First-principles data

hcp Ag (P63/mmc), (10-11) surface, 8.8 Å film
functional: DFT (r2SCAN)
surface energy γ: 0.97 J m⁻²
measured: Ag (Fm-3m): mean surface energy 1.1 J/m² (solid-vapour, at the melting point)

orthorhombic Gd2Te3 (Pnma, No. 62), (1 0 0) slab, 17.9-Å-thick slab
functional: HISS
remark: doubtful: it includes the strain energy of another functional's geometry
surface energy γ: 0.45 J m⁻²

orthorhombic La2RuFeSi4 (Amm2, No. 38), (0 1 0) slab, 10.5-Å-thick slab
functional: hybrid DFT (HSE06)
remark: doubtful: it includes the strain energy of another functional's geometry
surface energy γ: 1.34 J m⁻²

alpha-Na2UO4, (1 0 0) slab, 8.5-Å-thick slab
functional: PBEsol+U+D3(BJ)
surface energy γ: 0.88 J m⁻²

tetragonal CrMn2Si (P4/mmm, No. 123), (1 1 0) slab, 3.9-Å-thick slab
functional: WC
remark: doubtful: it includes the strain energy of another functional's geometry
surface energy γ: 2.35 J m⁻²

orthorhombic Cs2HgClBr3 (Immm, No. 71), (1 0 0) slab, 10.9-Å-thick slab
functional: BEEF-vdW
remark: doubtful: it includes the strain energy of another functional's geometry
surface energy γ: 0.17 J m⁻²

tetragonal Ni6SnTe2 (I4mm, No. 107), (1 0 0) slab, 5.6-Å-thick slab
functional: MACE-MPA-0 (machine-learned potential)
surface energy γ: 1.15 J m⁻²

orthorhombic Ru3Ir (Pmmn, No. 59), (1 0 0) slab, 4.3-Å-thick slab
functional: WC
remark: doubtful: it includes the strain energy of another functional's geometry
surface energy γ: 2.87 J m⁻²

Zr5In3 (Fmmm), (110) surface, 5.1 Å film
functional: DFT-PBEsol
surface energy γ: 1.47 J m⁻²

trigonal Mg2Pd3Sn (P-3m1, No. 164), (11-20) slab, 11.3-Å-thick slab
functional: PET-MAD-S 1.6 (machine-learned potential)
surface energy γ: 1.06 J m⁻²

rhombohedral Co2Pd2Ni (R3m, No. 160), (11-20) slab, 3.9-Å-thick slab
functional: HSE12s
remark: doubtful: it includes the strain energy of another functional's geometry
surface energy γ: 1.36 J m⁻²

trigonal ZrNb2CN2 (P-3m1, No. 164), (10-10) slab, 5.5-Å-thick slab
functional: hybrid DFT (HSE06)
remark: doubtful: it includes the strain energy of another functional's geometry
surface energy γ: 2.42 J m⁻²

orthorhombic YbPdZn (Pnma, No. 62), (0 0 1) slab, 11.7-Å-thick slab
functional: N12
remark: doubtful: it includes the strain energy of another functional's geometry
surface energy γ: 1.15 J m⁻²

rhombohedral Y4PdAg2Ga (R-3m, No. 166), (10-10) slab, 5.8-Å-thick slab
functional: HISS
remark: doubtful: it includes the strain energy of another functional's geometry
surface energy γ: 1.19 J m⁻²

B4PAsSb2 (R3m), (11-20) surface, 3.5 Å film
functional: DFT (LDA)
remark: doubtful: it includes the strain energy of another functional's geometry
surface energy γ: 1.15 J m⁻²

tetragonal ordered YAs0.2Sb0.8 (I4/mmm, No. 139), (0 0 1) slab, 15.1-Å-thick slab
functional: DFT (r2SCAN)
surface energy γ: 0.60 J m⁻²

hexagonal KSrBi (P63/mmc, No. 194), (10-10) slab, 20.4-Å-thick slab
functional: MACE-MPA-0 (machine-learned potential)
surface energy γ: 0.63 J m⁻²

rock-salt ZnO, (1 1 0) slab, 4.5-Å-thick slab
functional: DFT (r2SCAN)
surface energy γ: 1.93 J m⁻²

tetragonal YNbSi (I4/mmm, No. 139), (1 0 0) slab, 7.9-Å-thick slab
functional: DFT-PBEsol
surface energy γ: 1.94 J m⁻²

ZrRhGe (Pnma), (010) surface, 8.0 Å film
functional: vdW-DF2
remark: doubtful: it includes the strain energy of another functional's geometry
surface energy γ: 1.51 J m⁻²

Pt5Pd4 (Immm), (001) surface, 5.8 Å film
functional: DFT-PBEsol
surface energy γ: 2.17 J m⁻²

monoclinic MgIn2 (Cm, No. 8), (0 1 0) slab, 5.0-Å-thick slab
functional: PET-OMAD-S (machine-learned potential)
surface energy γ: 0.57 J m⁻²

cubic TiMnIrGe (F-43m, No. 216), (1 1 0) slab, 6.3-Å-thick slab
functional: PET-OMat-S (machine-learned potential)
surface energy γ: 1.78 J m⁻²

cubic SrPdP (P213, No. 198), (0 0 1) slab, 12.7-Å-thick slab
functional: DFT (r2SCAN)
surface energy γ: 1.00 J m⁻²